According to r2SCAN+rVV10, Ge(100)-(2×1) passivated with one H per dimer atom (two per dimer) at an adsorbed HF coverage of 2.3 per nm² (surface unit cell of 1.28 nm²) (remark: a rebuilt layer, which a real surface needn't reach; from a provisional projection) has a mean H-Ge ICOHP (added H bonded to 1 Ge) of -5.96 eV and a mean H-Ge bond order ICOBI (added H bonded to 1 Ge) of 0.94.
According to HISS, Si on N's site with added H near the interface of Si3N4 on the polar faces of GaN (d = 3.9 Å into GaN, interface 1: Ga-polar GaN(0001)/Si$_3$N$_4$) (remark: one site in one model; includes a wider rearrangement of the stack; its depth differs with its charge; not checked against measurements) has a binding energy (positive if bound) relative to a free H atom (charge +3 before and after) of 1.55 eV, a binding energy (positive if bound) relative to a free H atom (charge +2 before and after) of 2.28 eV, a binding energy (positive if bound) relative to a free H atom (charge +1 before and after) of 2.59 eV, a binding energy (positive if bound) relative to a free H atom (charge 0 before and after) of 2.20 eV, a binding energy (positive if bound) relative to a free H atom (Fermi level at the VBM of GaN) of 3.52 eV and a binding energy (positive if bound) relative to a free H atom (Fermi level at mid-gap of GaN) of 1.61 eV.
According to HSE06, aluminum replacing zinc neighboring the sulfur vacancy in cubic zinc sulfide (lowest-energy configuration for each charge state) (remark: the pair may not be bound; not checked against measurements) has a relaxation volume (charge +3, Fermi level at the valence band top) of 29.6 Å³, a relaxation volume (charge +3, Fermi level at the conduction band bottom) of 59.9 Å³, a slope of the formation energy with tensile biaxial strain in the (001) plane (charge +3, Fermi level at the valence band top) of -114 meV/%, a slope of the formation energy with tensile strain under uniaxial stress along [110] (charge +3, Fermi level at the valence band top, minimum over orientations) of -64 meV/% and a slope of the formation energy with tensile strain under uniaxial stress along [110] (charge +3, Fermi level at the valence band top, maximum over orientations) of -52 meV/%.
At the r2SCAN level, a Ga atom (with a share of the trapped electrons; neighbours O at 1.86, 1.92 and 1.96 Å; nearest metal Zn at 2.44 Å; 3.38 Å from the defect) at interstitial H (charge -1; as a hydroxyl; nearest metals Zn at 2.2 Å, Zn at 2.3 Å, Ga at 2.4 Å, Ga at 2.5 Å and Zn at 2.6 Å) in amorphous Ga-Zn-O with Ga:Zn = 1:1 (remark: not checked against measurements; a learned potential made the glass; metals trap two of the electrons; includes a lasting rearrangement of the glass; without the cell's charged background, about 0.2 eV higher per unit of positive charge; with the core hole its sign may differ) shows an initial-state Ga 1s binding-energy shift (relative to its element's mean in the defect-free film) of -0.09 eV and an initial-state Ga 1s binding-energy shift (relative to the same atom without the defect) of 0.07 eV.
At the r2SCAN+rVV10 level, a C atom (in C6H14N; bonded to 3 H and C; one of 4 alike) of the adsorbed product of the step SiH3* → SiH2* + H* (earlier: SiH3(NiPr2) dissociates at its bond to NiPr2) on wurtzite (B4) ZnO with a bare (10$\bar{1}$0) surface (θ = 0.75 nm⁻²) (remark: the product may have lower forms) shows a bond length C-H of 1.09 Å, a bond length C-C of 1.52 Å and a height above the adsorbate-free surface's top heavy atom of 2.8 Å.
At the RPBE on rescaled rev-vdW-DF2 geometries level, a single Rh-for-W substitution 1.2 Å under the terminating Si plane of tetragonal WSi$_2$(112) (remark: the same calculation in rev-vdW-DF2 missed its lab check on pure metals) shows a substitution energy (Rh taken from solid Rh, W returned to solid W) of -0.66 eV and a segregation energy (from the like site 5.1 Å deep, negative if this site is favored) of -0.70 eV.
At the LAK level, CoReB in Pnma, No. 62 (remark: not checked against measurements; the lattice has imaginary phonons at 295 K in one or more functionals) shows a Fermi surface area summed over both spins of 22.2 Å⁻², a mean Fermi velocity of 2.47 ×10⁵ m/s and a density of states at the Fermi level of 0.595 states/(eV atom).
At the r2SCAN+rVV10 level, layered hexagonal ZnO, held flat, with Hf substituted on 4.17% of cation sites and 4.17% of cation sites left vacant for charge compensation (unstressed, disorder represented by a single Zn$_{44}$Hf$_2$O$_{48}$ quasirandom cell) (remark: not checked against measurements) shows a lattice constant a of 3.425 Å and a lattice constant c of 4.450 Å.
According to HSE06 on r2SCAN geometries, a Zn atom (bonded to 4 O; 3.35 Å from the defect) at an O vacancy holding two H (charge 0; as two H on metals; the missing O was bonded to 4 Zn; nearest metals Zn at 1.7 Å, Zn at 2.0 Å, Zn at 2.5 Å, Zn at 3.1 Å and Zn at 3.4 Å) in amorphous In-Zn-O with In:Zn = 1:3 (remark: such values missed their lab check; a learned potential made the glass; includes a lasting rearrangement of the glass) has a quadrupole coupling C_Q of ⁶⁷Zn of -19.8 MHz.
According to RPBE ΔSCF on r2SCAN+rVV10 geometries, a Ge atom (bonded to 2 Si of the surface) of reacted GeCl4 (split into Ge (on Si) and 4 × Cl (on Ti)) on clean C54-TiSi$_2$(001) (θ = 0.64 nm⁻²) (remark: its lab check passed, but had no case like this; the thin slab distorts; the surface is metastable, as it has a lower form; a 3p hole stands in for the 3d one; other products may be lower) has a core-level Ge 3d5/2 binding energy (from the Fermi level, calibrated to one measured line) of 29.11 eV.
At the transition-state theory with Eckart tunneling on ωB97M-V//ωB97X-D3(BJ) level, the gas-phase ligand-exchange reaction SiHF$_3$ + SiH$_4$ → SiH$_2$F$_2$ + SiH$_3$F (remark: not checked against measurements) shows a log10 of the rate constant in cm³ molecule⁻¹ s⁻¹ (100 °C, high-pressure limit) of -37.4, a log10 of the rate constant in cm³ molecule⁻¹ s⁻¹ (200 °C, high-pressure limit) of -32.2, a log10 of the rate constant in cm³ molecule⁻¹ s⁻¹ (300 °C, high-pressure limit) of -28.7 and a log10 of the rate constant in cm³ molecule⁻¹ s⁻¹ (400 °C, high-pressure limit) of -26.3.
According to harmonic transition-state theory on optB88-vdW//rev-vdW-DF2, the reaction Co(iPr-dad)2* → Co(CH3CH(CH3)NCHCNCH(CH3)CH3)(iPr-dad)* + H* on Co/Si-terminated CoSi(100) precovered with 10.2 H per nm² (1.56 nm² cell, iPr-dad: 1,4-diisopropyl-1,4-diazabutadiene) (remark: the same calculation in rev-vdW-DF2 missed its lab check on clean surfaces' barriers; may be too fast, as any rise to the separated fragments isn't counted) has a log10 of the forward rate constant in s⁻¹ (200 °C) of -4.3, a log10 of the forward rate constant in s⁻¹ (300 °C) of -1.4 and a log10 of the forward rate constant in s⁻¹ (400 °C) of 0.7.